First-principles data

Task: estimate the B3LYP-D4/C-PCM with no outer waters result for the aqueous species Fe(NO2)(H2O)5²⁺ (pentagonal bipyramidal, sextet, ligand bound by 2 O; ligand, in any protonation state: nitrite).
Answer: shortest bond length from Fe to the ligand's O 2.218 Å, longest bond length from Fe to the ligand's O 2.232 Å, shortest bond length from Fe to water 2.033 Å and longest bond length from Fe to water 2.156 Å